Computed values

Ti6Al3C2N (P6322), +1.5% biaxial strain in the (0001) plane
functional: MGGAC
density of electronic states g(E) within roughly 0.4 eV on either side of the Fermi level: 0.369 states/eV per atom

Co3Hf8Ni (#123)
functional: r2SCAN meta-GGA
density of electronic states g(E) within roughly 0.4 eV on either side of the Fermi level: 0.826 states/eV per atom
spin polarization near the Fermi level: -7.73 %
largest local spin magnetic moment μ_spin: 1.515 Bohr magnetons

CoNi3Si8 (#65), +0.75% isotropic strain within the (010) plane
functional: GGA-PBEsol
density of electronic states g(E) within roughly 0.4 eV on either side of the Fermi level: 0.207 states/eV per atom
E_strained − E_unstrained: 0.933 meV atom⁻¹
direction-averaged in-plane stress σip (positive for tension): 1.458 GPa

NTe (Cmcm), started as P21/c
functional: DFT-LDA
density of electronic states g(E) within roughly 0.4 eV on either side of the Fermi level: 0.241 states/eV per atom
ΔE relative to Cmcm: -1.52 meV atom⁻¹

Ca2LaYIn4Si4 (C2/m)
functional: WC
density of electronic states g(E) within roughly 0.4 eV on either side of the Fermi level: 0.380 states/eV per atom

ScCoC (P42/mmc), spins ferromagnetic
functional: DFT-LDA
density of electronic states g(E) within roughly 0.4 eV on either side of the Fermi level: 0.676 states/eV per atom

Ag2Al (#62)
functional: r2SCAN meta-GGA
density of electronic states g(E) within roughly 0.4 eV on either side of the Fermi level: 0.241 states/eV per atom

S8Sn3Ta (#164)
functional: r2SCAN+D3(BJ)
density of electronic states g(E) within roughly 0.4 eV on either side of the Fermi level: 0.172 states/eV per atom